rVV10 run on Sc4Se3SCl4 (Fmm2), -2% biaxial strain parallel to (001) finished: energy relative to the unstrained cell = 7.993 meV/atom, mean in-plane stress, positive in tension = -2.686 GPa
r²SCAN run on InAl2P3 (I-4m2), +1% biaxial strain parallel to (001) finished: energy relative to the unstrained cell = 1.649 meV/atom, mean in-plane stress, positive in tension = 1.197 GPa
r²SCAN run on ordered Cs0.5K0.25Rb0.25AuSe (Imm2), +2% [100] uniaxial strain finished: energy relative to the unstrained cell = 1.466 meV/atom, uniaxial stress, positive in tension = 0.659 GPa
PET-MAD-S 1.6+D3(BJ) (machine-learned potential) run on HfO2 (P42/nmc), +1.2% biaxial strain in the (100) plane finished: energy relative to the unstrained cell = 3.222 meV/atom, mean in-plane stress, positive in tension = 3.699 GPa
GGA-PBEsol run on ordered Mg0.25Zn0.75Se0.5Te0.5 (P3m1), -2.4% biaxial strain parallel to (0001) finished: energy relative to the unstrained cell = 9.526 meV/atom, mean in-plane stress, positive in tension = -2.510 GPa
PET-OMat-S+D3(BJ) (machine-learned potential) run on Na2GeMoN4 (I-4), -0.8% [001] uniaxial strain finished: energy relative to the unstrained cell = 0.164 meV/atom, uniaxial stress, positive in tension = -0.463 GPa
r²SCAN run on ordered In0.25Ga0.75P0.75As0.25 (Amm2), -1% [001] uniaxial strain finished: energy relative to the unstrained cell = 0.599 meV/atom, uniaxial stress, positive in tension = -0.856 GPa
PET-OMAD-S (machine-learned potential) run on Ni2In3 (P-3m1), +1% biaxial strain in the (11-20) plane finished: energy relative to the unstrained cell = 1.922 meV/atom, mean in-plane stress, positive in tension = 1.741 GPa
GGA-PBEsol run on Ba2MnTeO6 (Fm-3m), +1.5% biaxial strain in the (001) plane, other dimensions held (remark: not the ground state; doubtful: two programs disagree under PBEsol) finished: energy relative to the unstrained cell = 5.061 meV/atom
MACE-MPA-0 (machine-learned potential) run on ordered Mg0.5Zn0.5S0.75Te0.25 (Amm2), -2.4% [010] uniaxial strain finished: energy relative to the unstrained cell = 2.608 meV/atom, uniaxial stress, positive in tension = -1.480 GPa
r²SCAN run on Hg2Zn4S5Se (R3m), +2% biaxial strain in the (0001) plane, other dimensions held finished: energy relative to the unstrained cell = 7.911 meV/atom, mean in-plane stress, positive in tension = 2.745 GPa
r²SCAN+D3(BJ)-ATM run on zinc sulfide (P6_3mc), uniaxially strained by +1% along [1-100], zero transverse strain finished: energy relative to the unstrained cell = 0.789 meV/atom, uniaxial stress, positive in tension = 1.315 GPa
PET-OMAD-S (machine-learned potential) run on wurtzite AlSb (P63mc), +0.75% biaxial strain in the (0001) plane finished: energy relative to the unstrained cell = 1.136 meV/atom, mean in-plane stress, positive in tension = 0.838 GPa
GFN1-xTB (tight binding) run on Be4CdTe5 (I-4m2), -0.8% [001] uniaxial strain finished: energy relative to the unstrained cell = 0.398 meV/atom, uniaxial stress, positive in tension = -0.672 GPa
r²SCAN run on Cs2RbRhF6 (R-3), +0.75% shear strain between [11-20] and [0001] (remark: doubtful: this method may have relaxed the cell to another structure than the given one) finished: energy relative to the unstrained cell = 0.045 meV/atom, shear stress = 0.193 GPa
GGA-PBEsol run on CuGaCl4 (I-4), +1% biaxial strain in the (001) plane finished: energy relative to the unstrained cell = 0.099 meV/atom, mean in-plane stress, positive in tension = 0.062 GPa
GFN1-xTB (tight binding) run on Ga3AlP2As2 (R3m), +2% biaxial strain in the (11-20) plane finished: energy relative to the unstrained cell = 7.136 meV/atom, mean in-plane stress, positive in tension = 2.459 GPa
MACE-MPA-0 (machine-learned potential) run on BaScSiF (P4/nmm), +0.75% biaxial strain in the (100) plane finished: energy relative to the unstrained cell = 0.647 meV/atom, mean in-plane stress, positive in tension = 0.539 GPa
r²SCAN run on InGa3AlSb5 (R3m), -2% biaxial strain in the (0001) plane finished: energy relative to the unstrained cell = 9.026 meV/atom, mean in-plane stress, positive in tension = -2.476 GPa
PET-OMat-S (machine-learned potential) run on Lu2BiAsO8 (C2), +2.4% (001) biaxial strain, out-of-plane dimension fixed finished: energy relative to the unstrained cell = 13.03 meV/atom, mean in-plane stress, positive in tension = 6.529 GPa
PET-OMAD-S (machine-learned potential) run on ordered YHf0.5Ti1.5Ir2 (C222), -1.6% [100] uniaxial strain finished: energy relative to the unstrained cell = 2.251 meV/atom, uniaxial stress, positive in tension = -2.287 GPa
PET-OMAD-S (machine-learned potential) run on Be3ZnS2Se2 (R3m), -4.5% biaxial strain parallel to (0001) finished: energy relative to the unstrained cell = 38.82 meV/atom, mean in-plane stress, positive in tension = -8.685 GPa
rev-vdW-DF2 run on BaYSe2F (P4/mmm), -1% biaxial strain parallel to (001) finished: energy relative to the unstrained cell = 2.612 meV/atom, mean in-plane stress, positive in tension = -1.566 GPa
GGA-PBEsol run on AlB2N3 (I-4m2), +1% (001) biaxial strain, out-of-plane dimension fixed finished: energy relative to the unstrained cell = 2.993 meV/atom, mean in-plane stress, positive in tension = 6.845 GPa
GGA-PBEsol run on RbBa2TaO5 (Immm), -1.6% biaxial strain parallel to (010) finished: energy relative to the unstrained cell = 5.968 meV/atom, mean in-plane stress, positive in tension = -3.489 GPa
r²SCAN run on ordered Ba0.5Sr1.5MgAs2 (Cm), -0.75% [001] uniaxial strain finished: energy relative to the unstrained cell = 0.246 meV/atom, uniaxial stress, positive in tension = -0.350 GPa
r²SCAN run on ordered Ta0.5Nb0.5As2 (Cm), +1.5% [001] uniaxial strain finished: energy relative to the unstrained cell = 3.090 meV/atom, uniaxial stress, positive in tension = 3.589 GPa
r²SCAN run on RbY2InS4 (P-6m2), -1% biaxial strain parallel to (11-20) finished: energy relative to the unstrained cell = 1.564 meV/atom, mean in-plane stress, positive in tension = -0.952 GPa
WC run on rock-salt aluminum nitride, -2.4% biaxial strain parallel to (001) finished: energy relative to the unstrained cell = 16.58 meV/atom, mean in-plane stress, positive in tension = -14.06 GPa
EAM (force field) run on TiPd7 (Fm-3m), +1.5% biaxial strain parallel to (001) finished: energy relative to the unstrained cell = 2.034 meV/atom, mean in-plane stress, positive in tension = 1.335 GPa
r²SCAN+D3(BJ) run on Cu2SnCl6 (R3), +3% (0001) biaxial strain, out-of-plane dimension fixed finished: energy relative to the unstrained cell = 8.141 meV/atom, mean in-plane stress, positive in tension = 1.766 GPa
GGA-PBEsol run on GaAl3BP5 (R3m), -2% biaxial strain parallel to (0001) finished: energy relative to the unstrained cell = 9.222 meV/atom, mean in-plane stress, positive in tension = -4.075 GPa